First-principles data

We ran PBE0-D3(BJ)//ωB97X-D3(BJ) on the gas-phase ion-pair formation e⁻ + Co(CO)2(NO)(PMe3) → Co(CO)(NO)(PMe3)⁻ + CO⁺ + e⁻ (remark: not checked against measurements) and found that its thermodynamic threshold (T = 0 K) is 14.72 eV.
We ran B2GP-PLYP-D3(BJ)//ωB97X-D3(BJ) on the gas-phase dissociative ionization e⁻ + VH(OEt)3 → VH(OEt)2⁺ + OEt + 2 e⁻ (remark: not checked against measurements; a structure keeps a stray imaginary mode) and found that its thermodynamic threshold (T = 0 K) is 10.57 eV.
When the gas-phase dissociative electron attachment e⁻ + S(NMe2)2 → S(NMe2) + NMe2⁻ is calculated with ωB97M-V//ωB97X-D3(BJ) (remark: not checked against measurements), the thermodynamic threshold (T = 0 K) is 1.60 eV.
When the gas-phase dissociative electron attachment e⁻ + SbCl2(NEtMe) → SbCl(NEtMe)⁻ + Cl is calculated with ωB97M-V//ωB97X-D3(BJ) (remark: not checked against measurements), the thermodynamic threshold (T = 0 K) is 1.92 eV.
We ran PBE0-D3(BJ)//ωB97X-D3(BJ) on the gas-phase ion-pair formation e⁻ + Pt(CO)2(NCMe) → Pt(CO)(NCMe)⁻ (rearranged) + CO⁺ + e⁻ (NCMe: acetonitrile) (remark: not checked against measurements) and found that its thermodynamic threshold (T = 0 K) is 14.20 eV.
We ran PBE0-D3(BJ)//ωB97X-D3(BJ) on the gas-phase dissociative ionization e⁻ + AsMe2(OSiMe3) → AsMe(OSiMe3)⁺ + CH3 + 2 e⁻ (remark: not checked against measurements) and found that its thermodynamic threshold (T = 0 K) is 9.77 eV.
When the gas-phase dissociative ionization e⁻ + GaCl2(hmds) → GaCl(hmds) + Cl⁺ + 2 e⁻ (hmds: bis(trimethylsilyl)amido) is calculated with B2GP-PLYP-D3(BJ)//ωB97X-D3(BJ) (remark: not checked against measurements), the thermodynamic threshold (T = 0 K) is 17.19 eV.
We ran B2GP-PLYP-D3(BJ)//ωB97X-D3(BJ) on the gas-phase dissociative ionization e⁻ + MnCp(CO)2(NH3) → MnCp(CO)2⁺ + NH3 + 2 e⁻ (remark: not checked against measurements; a ground state's spin is unsure) and found that its thermodynamic threshold (T = 0 K) is 8.77 eV.
We ran r2SCAN-D4//ωB97X-D3(BJ) on the gas-phase dissociative electron attachment e⁻ + Co(CO)2(NO)(NCMe) → Co(CO)(NO)(NCMe)⁻ (rearranged) + CO (NCMe: acetonitrile) (remark: not checked against measurements; the double hybrid and the other functionals disagree) and found that its thermodynamic threshold (T = 0 K) is 0.42 eV.
We ran PBE0-D3(BJ)//ωB97X-D3(BJ) on the gas-phase dissociative ionization e⁻ + TeMe(NEt2) → Te(NEt2)⁺ + CH3 + 2 e⁻ (remark: not checked against measurements; a ground state's spin is unsure) and found that its thermodynamic threshold (T = 0 K) is 9.27 eV.
We ran B2GP-PLYP-D3(BJ)//ωB97X-D3(BJ) on the gas-phase dissociative electron attachment e⁻ + TeMe(OSiMe3) → Te(OSiMe3)⁻ + CH3 (remark: not checked against measurements) and found that its thermodynamic threshold (T = 0 K) is 0.22 eV.
We ran PBE0-D3(BJ)//ωB97X-D3(BJ) on the gas-phase dissociative ionization e⁻ + Sn(tBu)(NMe2) → Sn(tBu) + NMe2⁺ (rearranged) + 2 e⁻ (remark: not checked against measurements) and found that its thermodynamic threshold (T = 0 K) is 8.43 eV.
When the gas-phase ion-pair formation e⁻ + AsCl2(NiPr2) → AsCl(NiPr2)⁺ + Cl⁻ + e⁻ is calculated with ωB97M-V//ωB97X-D3(BJ) (remark: not checked against measurements), the thermodynamic threshold (T = 0 K) is 6.33 eV.
When the gas-phase dissociative electron attachment e⁻ + WO2(OtBu)2 → WO(OtBu)2⁻ + O is calculated with r2SCAN-D4//ωB97X-D3(BJ) (remark: not checked against measurements), the thermodynamic threshold (T = 0 K) is 6.88 eV.
We ran r2SCAN-D4//ωB97X-D3(BJ) on the gas-phase dissociative electron attachment e⁻ + NbF5(SMe2) → NbF4(SMe2)⁻ (as loosely held pieces) + F (remark: not checked against measurements) and found that its thermodynamic threshold (T = 0 K) is 4.78 eV.
When the gas-phase ion-pair formation e⁻ + Se(NH2)(NEt2) → Se(NEt2)⁺ + NH2⁻ + e⁻ is calculated with PBE0-D3(BJ)//ωB97X-D3(BJ) (remark: not checked against measurements), the thermodynamic threshold (T = 0 K) is 9.10 eV.